Computed values

Within rev-vdW-DF2, the band of the umbrella of CH3 bonded to Si (one mode per cell) at the reacting site after the step SiH3CH3(g) → SiH3* + CH3* (at the two atoms of one dimer (bare Si and bare Ge)) on otherwise H-passivated Si(001)-(2×1) surface (in-plane cell area of 2.4 nm²) (remark: the product may have lower forms) is found to have a harmonic wavenumber of 1223 cm-1. Vanadium substituting for Mg in MgO (minimum-energy configuration at every charge state) was studied in r2SCAN (remark: not checked against measurements), where its transition level above valence band (+2/+1) equals 1.36 eV, its pressure coefficient of the transition level's height above the valence band (+2/+1) equals -10 meV/GPa and its pressure coefficient of the transition level's depth below the conduction band (+2/+1) equals 71 meV/GPa. Within r2SCAN+rVV10, cation-codoped polar orthorhombic HfO$_{2}$ containing Sc (6.25% of cation sites) and Mo (3.12% of cation sites) (σ = 0, one Hf$_{29}$Sc$_{2}$MoO$_{64}$ SQS supercell, coherent polarization reversal with polar/spacer layer exchange) (remark: this method missed its lab check; another path to the same state is lower; real films switch at far lower fields) is found to have an intrinsic coercive field from the path's steepest slope (forward) of 14.3 MV/cm and an intrinsic coercive field from the path's steepest slope (backward) of 14.7 MV/cm. Within PBEsol ΔSCF on r2SCAN+rVV10 geometries, a Ti atom (in C6H18N3Ti; bonded to 3 N, and to 2 Ni of the surface) of the adsorbed product of the step Ti(NMe2)4 → Ti(NMe2)3* + NMe2* on adsorbate-free Ni (111) facet (adsorbate coverage of 1.20 per nm²) (remark: not checked against measurements; the product may have lower forms; less sure for a transition metal in a compound) is found to have a core-level Ti 2p3/2 binding-energy shift (relative to Ti bonded to 4 N in gaseous Ti(NMe2)4, after adding the adsorbate-free surface's work function) of -0.13 eV. dissociation of adsorbed CH$_{2}$NH into CH$_{2}$N* and H* on Al-terminated Ni$_{2}$Al$_{3}$(10$\bar{1}$1) was studied in optB88-vdW//rev-vdW-DF2 (remark: not checked against measurements), where its reaction energy (each species adsorbed separately) equals -0.11 eV. A surface N atom (bonded to H and 3 Ga; level with the adsorbate-free surface's top heavy atom) beside reacted HCl (split into Cl (on Ga) and H (on N)) on clean GaN(10$\bar{1}$0) (adsorbate coverage of 1.01 per nm²) was studied in PBEsol ΔSCF on r2SCAN+rVV10 geometries (remark: its lab check passed, but had no case like this; other products may be lower), where its core-level N 1s binding energy (from the vacuum level of the adsorbate-free surface, calibrated to one measured line) equals 402.86 eV and its core-level N 1s binding-energy shift (relative to the substrate's own line) equals 0.78 eV. B$_\text{Al}$-Mg$_\text{Al}$ in AlN (charge 0, spin 1/2, about Cs symmetry, nucleus: N with 4 Al at 1.88 to 1.89 Å, 2.9 Å from the atom with the most spin, mean of 2 alike) was studied in PBEsol on HSE06 geometries, where its isotropic ¹⁴N hyperfine coupling a equals 2.52 MHz, its axial ¹⁴N hyperfine coupling b (A∥ = a + 2b) equals 2.93 MHz, its quadrupole coupling eQVzz/h of ¹⁴N equals -0.18 MHz and its net spin on the atom (in its Voronoi cell) equals 0.054 electrons. A Zn atom (bonded to 4 O at 1.91 to 2.05 Å) in amorphous gallium zinc oxide with an atomic Ga:Zn ratio of 5:1 (undefected host, quenched structure no. 6) was studied in LAK on r2SCAN geometries (remark: such values missed their lab check; a learned potential made the glass), where its quadrupole coupling C_Q of ⁶⁷Zn equals 20.7 MHz. Within RPBE//r2SCAN+rVV10, the reaction O(surface) + 1/2 S2(g) → S(surface) + 1/2 O2(g) on initially bare α-Al2O3(0001), after replacing 2.9 O per nm² by S (surface area of 1.37 nm² per cell) (remark: not checked against measurements; a rebuilt layer, which a real surface needn't reach) is found to have a mean reaction energy (from zero up to this coverage) of 1.72 eV. Within HSE06 on r2SCAN geometries, a Ga atom (bonded to 4 O; 3.41 Å from the defect) at an O vacancy with one H 2.6 Å away (charge -1; as H on metal; the missing O was bonded to 2 In and 2 Zn; the metals nearest to the vacant site are In at 1.6 Å, In at 2.0 Å, Zn at 2.2 Å, Zn at 2.3 Å and Ga at 3.4 Å) in InGaZnO$_{4}$ in a low-density amorphous state at 5.24 g/cm³ (remark: such values missed their lab check; a learned potential made the glass; metals trap two of the electrons, and in HSE06 such forms are almost never as stable as charge +1) is found to have a quadrupole coupling C_Q of ⁷¹Ga of 24.2 MHz. Within r2SCAN with half a core hole, an O atom (neighbours Ga at 1.86 Å (which has 4 O), Ga at 1.90 Å (5 O), Ga at 2.04 Å (5 O); 3.81 Å from the defect) at an O vacancy (charge 0; the missing O was bonded to 3 Ga; nearest metals Ga at 1.4 Å, Ga at 1.6 Å, Ga at 2.3 Å, Zn at 3.2 Å and Ga at 3.3 Å) in amorphous gallium zinc oxide with an atomic Ga:Zn ratio of 2:1 (convolved with a 1 eV broadening function, energies calibrated on the observed peak of ZnO) (remark: not checked against measurements; a learned potential made the glass) is found to have a peak cross-section of the O K-edge absorption (1st of 4 peaks) of 1.07 Mb, a peak cross-section of the O K-edge absorption (2nd of 4 peaks) of 1.02 Mb, a peak cross-section of the O K-edge absorption (3rd of 4 peaks) of 0.91 Mb and a peak cross-section of the O K-edge absorption (4th of 4 peaks) of 0.46 Mb. Within DD-PBE0 on r2SCAN geometries, an extra Mo atom in amorphous Zr2Al2O7 (charge +6, Fermi level at mid-gap, mean over cells' lowest sites) (remark: not checked against measurements; a learned potential made the glass) is found to have a solution energy (against a free Mo atom) of -2.83 eV. Within LDA, cation-codoped polar orthorhombic HfO$_{2}$ containing Mg (3.12% of cation sites) and Nb (6.25% of cation sites) (σ = 0, one Hf$_{29}$Nb$_{2}$MgO$_{64}$ SQS supercell, coherent polarization reversal with polar/spacer layer exchange) (remark: not checked against measurements; another path to the same state is lower) is found to have a switching barrier of 122.0 meV per formula unit. Within r2SCAN, a regular Si-O bond near the interface of HfO2/SiO2 on Si0.75Ge0.25(001) strained to Si (1.7 Å into the amorphous SiO2 from interface 1, the upper (001) face of Si0.75Ge0.25 against SiO2, total charge 0, reaction: among the atoms of Si-O + H2, a step that breaks Hf-H and H-H and forms O-H and Si-H) (remark: one path at one site in one model; not checked against measurements) is found to have a reaction energy (final less initial state) of 2.02 eV. polar orthorhombic (Pca21) HfO$_{2}$ with Gd on 6.25% of the cation sites and compensating vacancies on 1.56% of the O sites ((111) film, +2% biaxial strain, one Hf$_{30}$Gd$_{2}$O$_{63}$ SQS, lowest-barrier unconstrained switching path found, 32 f.u.) was studied in PBEsol (remark: not checked against measurements), where its switching barrier equals 29.1 meV per formula unit. the WOFI$_{3}$ + HI → WOI$_{4}$ + HF TS (protolysis, gas phase) (via the spin-singlet route) was studied in ωB97X-D3(BJ), where its H-F distance (forming bond) equals 1.42 Å and its H-F Mayer bond order (forming bond) equals 0.18. A neutral Zn atom on In's site in clean (2×2)-reconstructed InN(0001) with indium adatoms (A = 1.30 nm² per surface cell) was studied in r2SCAN+rVV10 (remark: the polar slab has an unscreened field; the reference's carrier lies at the surface, so it depends on that one's depth), where its mean length of the Zn atom's bonds to the host (in an adatom's place) equals 2.78 Å, its mean length of the Zn atom's bonds to the host (in the top atomic layer (a threefold site)) equals 1.98 Å, its mean length of the Zn atom's bonds to the host (in the third atomic layer) equals 2.08 Å and its mean length of the Zn atom's bonds to the host (in the fifth atomic layer) equals 2.07 Å. A Ga atom (bonded to 4 O; 3.75 Å from the defect) at an O vacancy (charge 0; the missing O was bonded to 2 In and 1 Ga; nearest metals Ga at 1.4 Å, In at 2.1 Å, In at 2.5 Å, Ga at 2.9 Å and Ga at 3.3 Å) in amorphous indium gallium oxide with an atomic In:Ga ratio of 1:2 was studied in r2SCAN (remark: such values missed their lab check; a learned potential made the glass; the sign means little, as η is near 1), where its quadrupole coupling C_Q of ⁷¹Ga equals 15.4 MHz and its field-gradient asymmetry η equals 0.93. gaseous PdF2 (name: palladium difluoride) was studied in binary-encounter-Bethe (BEB) theory on G0W0 levels//ωB97X-D3(BJ) (remark: not checked against measurements; a ground state's spin is unsure), where its total electron-impact ionization cross section at 100 eV equals 7.77 Å², its total electron-impact ionization cross section at 200 eV equals 6.98 Å², its total electron-impact ionization cross section at 500 eV equals 4.56 Å² and its total electron-impact ionization cross section at 1000 eV equals 2.89 Å². An O atom (neighbours Ga at 1.83 Å (which has 4 O), Zn at 1.88 Å (4 O), Zn at 1.92 Å (4 O); 3.75 Å from the defect) at an O vacancy (charge +2; the missing O was bonded to 1 Ga and 2 Zn; nearest metals Zn at 2.4 Å, Ga at 2.4 Å, Zn at 3.0 Å, Zn at 3.2 Å and Zn at 3.5 Å) in amorphous gallium zinc oxide with an atomic Ga:Zn ratio of 1:2 (convolved with a 1 eV broadening function, energies calibrated on the observed peak of ZnO) was studied in r2SCAN with a full core hole (remark: such values missed their lab check; a learned potential made the glass), where its onset of the O K-edge absorption (where the cross-section reaches 0.25 Mb) equals 532.08 eV, its centroid of the O K-edge absorption (over 528 to 548 eV) equals 538.74 eV, its peak energy of the O K-edge absorption (1st of 3 peaks) equals 536.6 eV, its peak energy of the O K-edge absorption (2nd of 3 peaks) equals 539.1 eV and its peak energy of the O K-edge absorption (3rd of 3 peaks) equals 544.8 eV. One He atom in Ta$_{3}$N$_{5}$ with an amorphous structure (at one cell's bottleneck, in a ring of 5 Ta and 5 N atoms, centred 1.91 Å from the nearest atom of the undisturbed glass, closest contact He to Ta 2.10 Å, at the transition state) was studied in r2SCAN+rVV10 (remark: a learned potential made the glass; bonds of the glass change), where its harmonic wavenumber of the guest with the glass held still (highest mode) equals 710 cm-1 and its harmonic wavenumber of the guest with the glass held still (2nd highest mode) equals 450 cm-1. Within HSE06, the point defect Tc$_\text{Ti}$ in rutile TiO$_{2}$ (No. 136) (charge +1, spin 1, about C2 symmetry, nucleus: Ti with 6 O at 1.88 to 2.03 Å, 3.01 Å from the atom with the most spin, mean of 2 alike) (remark: hardly checked against measurements for such a metal) is found to have an isotropic ⁴⁷Ti hyperfine coupling a of -4.83 MHz and an axial ⁴⁷Ti hyperfine coupling b (A∥ = a + 2b) of -0.40 MHz. Within r2SCAN ΔSCF on r2SCAN+rVV10 geometries, a Si atom (in H2ISi; bonded to 2 H and I, and to O of the surface) of reacted SiH2I2 (split into H2ISi (on Cu and O) and I (on Cu)) on clean Cu$_{2}$O(111) (adsorbate coverage of 0.81 per nm²) (remark: not checked against measurements; another termination may be more stable; the surface is metastable, as it has a lower form; includes a rearrangement of the slab; other products may be lower) is found to have an initial-state part of the Si 2p3/2 shift (relative to Si bonded to 2 H and 2 I in gaseous SiH2I2) of 0.52 eV. A Ga atom (bonded to 4 O; 3.68 Å from the defect) at an O vacancy holding two H (charge 0; as two H on metals; the missing O was bonded to 3 Ga; nearest metals Ga at 2.1 Å, Ga at 2.3 Å, Ga at 2.9 Å, Zn at 3.0 Å and Ga at 3.2 Å) in non-crystalline In–Ga–Zn oxide with [In]:[Ga]:[Zn] = 1:4:1 was studied in r2SCAN (remark: not checked against measurements; a learned potential made the glass; includes a lasting rearrangement of the glass; with the core hole its sign may differ), where its initial-state Ga 1s binding-energy shift (relative to its element's mean in the defect-free film) equals 0.28 eV and its initial-state Ga 1s binding-energy shift (relative to the same atom without the defect) equals -0.11 eV. Within G0W0@ωB97X-D3(BJ)//ωB97X-D3(BJ), gaseous Ti(OiPr)4 (name: tetraisopropoxotitanium (TTIP)) (remark: not checked against measurements) is found to have a binding energy of occupied level 13 (counted from the highest, with levels of like energy grouped) of 14.6 eV, a binding energy of occupied level 14 (counted from the highest, with levels of like energy grouped) of 15.3 eV, a binding energy of occupied level 15 (counted from the highest, with levels of like energy grouped) of 16.0 eV, a binding energy of occupied level 16 (counted from the highest, with levels of like energy grouped) of 16.2 eV, a binding energy of occupied level 17 (counted from the highest, with levels of like energy grouped) of 19.1 eV and a binding energy of occupied level 18 (counted from the highest, with levels of like energy grouped) of 22.4 eV. Within LAK on r2SCAN geometries, bulk ZnO (P63mc) in which phosphorus occupies 2.78% of the zinc positions (impurity density 1.2×10²¹ cm⁻³) (periodic charge-neutral dopants, lattice of the undoped crystal from r2SCAN, site point group m, no spin-orbit coupling) (remark: not checked against measurements; another form is close in energy, and other methods may prefer it) is found to have a calculated mean energy of the impurity band in the gap (above the valence band edge) of 0.49 eV, a calculated bottom of the impurity band in the gap (above the valence band edge) of 0.29 eV, a calculated top of the impurity band in the gap (above the valence band edge) of 0.57 eV, a filling of the impurity band in the gap of 100 %, a share on P of the impurity band in the gap of 19 % and a share on P's neighbors of the impurity band in the gap of 57 %. Within rev-vdW-DF2, the reaction HI* → H* + I* on Mo(110) precovered with 1.8 CH2CHCHCH2 per nm² (1.12 nm² cell) (remark: this method missed its lab check on clean surfaces' barriers; the layer has a lower arrangement that the search missed; the saddle is mainly another motion than the bond's breaking) is found to have an activation barrier from the adsorbed reactant of 0.15 eV and a reverse activation barrier from the separately adsorbed products of 2.79 eV. The reaction O-H* + AlEt3 → O-AlEt2* + C2H6 (first ligand exchange) on hydroxylated monoclinic ZrO2(-111), with 4.5 bridging OH per nm² (1.33 nm² cell) was studied in RPBE//r2SCAN+rVV10 (remark: not checked against measurements), where its reaction energy (from the separated reactants to the separated products) equals -2.12 eV, its reaction energy (from the separated reactants to the adsorbed products, before desorption) equals -1.97 eV and its desorption energy of the gaseous product equals -0.14 eV. Within r2SCAN, C on O's site next to C on O's site in HfO2 (Pca21) (charge +2, at a 4-fold site of O, C1 symmetry, local vibrational mode: the only one, mainly a stretch of C-C) is found to have a share of the mode's kinetic energy (on one of the defect's two C) of 0.50 and a share of the mode's kinetic energy (on the other of the defect's two C) of 0.50. (111) cleavage with Mn replacing Cu atoms at the fracture plane in Cu (No. 225) (Mn coverage 9.04 atoms nm⁻² or 1 per 2 primitive 1×1 cells, no net cell charge, cleavage through a 2.06 Å interlayer gap) was studied in r2SCAN (remark: not checked against measurements), where its change in the rigid work of separation per Mn atom (from the pure crystal's) equals -0.01 eV, its peak traction (in rigid separation) equals 22.2 GPa and its relative change in the peak traction (from the pure crystal's) equals -0.3 %. Within PBE0-D3(BJ)/SMD//B3LYP-D4 with no outer waters, the aqueous conversion of [Ge(C7H5O3)(OH)3(H2O)] (trigonal bipyramidal, singlet, ligand bound by 1 carboxyl O, protonated at phenolic O) to [Ge(C7H4O3)(OH)2(H2O)] (trigonal bipyramidal, singlet, ligand bound by 1 carboxyl O and 1 phenolic O) (balanced by liquid water; ligand, in any protonation state: salicylate) (remark: not checked against measurements) is found to have a standard Gibbs energy change at 25 °C of -0.4 kJ/mol. the PtSSe/ZrS$_{2}$ heterobilayer, PtSSe top layer (Se-Pt-S from below) offset by 1/6 of the cell's long diagonal from AbC CaB stacking (bottom-up stacking notation with anions in capitals, lattice-matched by strain, the AbC AbC registry lies at 1/3) was studied in r2SCAN+rVV10 (remark: not checked against measurements), where its energy relative to AbC AbC stacking equals 53.51 meV per unit cell, its interlayer spacing between the facing atomic planes equals 3.417 Å and its electrostatic potential step (vacuum above minus below) equals -607.8 mV.